First-principles data

1. InSb, (110) film, about 9 Å thick: HSE06@PBE computed smallest direct gap 1.328 eV
2. ilmenite NaBiO3 (R-3), Ag substituting for Na, 1 in 6: AM05 (remark: doubtful) computed widest gap near the Fermi level 0.645 eV [experiment: undoped NaBiO3 (R-3): band gap = 2.6 eV]
3. trigonal In3PAs2(11-20) (P3m1), thickness t = 8.5 Å: r²SCAN ionization potential 5.24 eV
4. orthorhombic calcium zinc oxide (CaZn3O4) (Amm2), (010) slab, thickness t = 3.9 Å: PBEsol work function 5.62 eV
5. rutile RuO2(001), thickness t = 6.2 Å: PBEsol density of states within about 0.2 eV of the Fermi level 0.574 states/eV per atom
6. CsCl-type HfRu: PBEsol density of states within about 0.4 eV of the Fermi level 0.282 states/eV per atom
7. ZrSSe (R3m), sheet, 2 layers: r2SCAN+rVV10 (remark: doubtful) ionization potential 6.39 eV
8. rhombohedral lanthanum nickel silicide (LaNi2Si) (R-3m), (11-20) slab, thickness t = 4.0 Å: PBEsol surface energy 1.64 J/m²
9. cubic Laves phase TaCo2, substitutional Mo impurity at the Ta site, 25% Mo substitution: RPBE (remark: doubtful) net spin moment of the cell 3.037 μB
10. trigonal HfSSe (P3m1), ultrathin sheet, 3 ML: PBE (remark: doubtful) ionization potential 6.01 eV
11. rutile-type CoF2, neutral native F interstitial, 24-atom supercell, Co-rich conditions: RPBE (remark: doubtful: it includes the strain energy of another functional's geometry) formation energy 1.82 eV
12. Ru3Ni (Cmc21), (110) surface, 13.5 Å film: r²SCAN (remark: doubtful: it includes the strain energy of another functional's geometry) surface energy 3.22 J/m²